First-principles data

bare Si(100), with buckled dimers (p(2×2)), surface Si atom (bonded to 3 Si, and to O of the adsorbate; 0.4 Å below the adsorbate-free surface's top heavy atom) beside intact adsorbed acetic acid, coverage 0.85 per nm² / HSE06 ΔSCF on r²SCAN+rVV10 geometries / Si 2p3/2 binding energy (referenced to the vacuum level of the adsorbate-free surface, calibrated to one measured line) 104.69 eV / Si 2p3/2 relative binding energy (substrate line set to zero) 0.40 eV
hydroxylated α-cristobalite SiO2(101) (single silanols, 4.9 OH/nm²), Si atom (in C4H15HfN2O3Si; bonded to H, O and 2 N) of the adsorbed product of the step Hf-O-H* + SiH(NMe2)3 → Hf-O-SiH(NMe2)2* + HNMe2 (earlier: HfCl4 binds at O-H and loses Cl as HCl, then H2O replaces the grafted group's Cl with OH, releasing HCl (three times)), surface coverage 0.61 nm⁻² / PBEsol ΔSCF on r²SCAN+rVV10 geometries (remark: its lab check passed, but had no case like this; the product may have lower forms) / Si 2p3/2 binding energy (referenced to the vacuum level of the adsorbate-free surface, calibrated to one measured line) 107.03 eV / Si 2p3/2 relative binding energy (substrate line set to zero) -1.37 eV
clean NiSi(010) surface (indexed in Pnma with b as the shortest axis), surface Si atom (bonded to 4 Ni and Si, and to Si of the adsorbate; 0.1 Å above the adsorbate-free surface's top heavy atom) beside reacted SiH4 (split into SiH3 (on Ni and Si) and H (on Si)), surface coverage 0.89 nm⁻² / PBEsol ΔSCF on r²SCAN+rVV10 geometries (remark: its lab check passed, but had no case like this; the thin slab distorts; the surface is metastable, as it has a lower form; other products may be lower) / binding energy Eb of the silicon 2p3/2 level with respect to the Fermi energy after calibration to one experimental line 99.46 eV / Si 2p3/2 relative binding energy (substrate line set to zero) -0.30 eV